Calculated properties

ωB97M-V//ωB97X-D3(BJ) predicts that the electron-impact fragmentation of Rh(CO)4 gas into the anion Rh(CO)3⁻ and the cation CO⁺ (remark: not checked against measurements) has a 0 K thermochemical limit for the reaction of 12.89 eV.
r²SCAN-D4/SMD//B3LYP-D4 predicts that aqueous Si–N cleavage of the Si(OH)3-NHSiH3 cluster model of SiN_x with water as the reactant and NH3 as the promoter (associative pathway, 3 additional explicit waters, etchant concentration 1 mol/L) (remark: this method missed its lab check; ωB97M-V's Si-N barriers are far below those from measured etch rates) has a largest free energy barrier at 25 °C measured from the reactants or any preceding minimum of 55.6 kJ/mol and a common logarithm of the transition-state theory (TST) rate per bond per second in 1 molar etchant at 25 °C of 3.1.
ωB97M-V/SMD//B3LYP-D4 with no outer waters gives aqueous [Ti(SO4)2(H2O)4] (pentagonal bipyramidal, singlet, ligand bound by 3 sulfuryl O; ligand, in any protonation state: sulfate) a lowest Wiberg bond order from Ti to the ligand's sulfuryl O of 0.59, a highest Wiberg bond order from Ti to the ligand's sulfuryl O of 1.02, a min. Ti–O(aqua) Wiberg bond order (WBO) of 0.37 and a greatest Ti–Ow Wiberg index among the water ligands of 0.42.
HSE06 (relaxed in HSE06) gives O interstitial in amorphous InGaZnO4 (cooling rate 3 K/ps) (site whose relaxed q = 0 state is a peroxy group, bonds in Å: first O to Ga 1.98 and In 2.13, second O to Zn 2.01 and In 2.23) (remark: a learned potential made the glass; not checked against measurements, and a related check on crystals missed; one site in one model) a trap depth Ec − Et (0/-) of 0.87 eV, a trap depth Ec − Et (-/2-) of 1.13 eV, a trap level Et − Ev (0/2-) of 1.70 eV, a trap level Et − Ev (0/-) of 1.83 eV and a trap level Et − Ev (-/2-) of 1.57 eV.
PBE0-D3(BJ)//ωB97X-D3(BJ) gives the gas-phase ion-pair formation e⁻ + S(OH)(OiPr) → S(OH)⁻ + OiPr⁺ (rearranged) + e⁻ (remark: not checked against measurements) a 0 K thermochemical limit for the reaction of 6.87 eV.
r²SCAN + spin-orbit coupling predicts that YNiGe3 [Cmmm] (r2SCAN structure, axes a < c < b) has a ballistic conductance per unit area across the (111) plane of 0.396 ×10¹⁵ S/m².
ωB97M-V//ωB97X-D3(BJ) predicts that the gas-phase ion-pair formation e⁻ + CF3CH=CHF → CHFCHCF2⁺ + F⁻ + e⁻ (parent molecule: (E)-1,3,3,3-tetrafluoropropene) (remark: not checked against measurements) has a 0 K thermochemical limit for the reaction of 9.14 eV.
PBE0-D3(BJ) predicts that the gas-phase reaction Zr(OtBu)4 + H2O → Zr(OH)(OtBu)3 + tBuOH (remark: not checked against measurements) has a reaction enthalpy at 298 K of 17.2 kJ/mol and a ΔS of reaction at T = 298 K and p = 1 bar of 26 J/(mol K).